Mg2YZn4 (I4/mmm) | HSE06 hybrid DFT | calculated band gap: 0.00 eV
YCrSi (P4/nmm) | DFT (PBEsol) (remark: not the ground state; doubtful; without LO-TO splitting) | highest zone-center phonon: 384 cm-1
CuPS (Pnma) | r2SCAN meta-GGA | formation energy: -0.31 eV/atom
Fe2Co3Ge (P-3m1), -3% strain applied along the [0001] axis | DFT-LDA | density of states within about 0.2 eV of the Fermi level: 0.764 states/eV per atom | spin polarisation near the Fermi level: -55.59 % | largest spin moment on one atom: 2.926 μB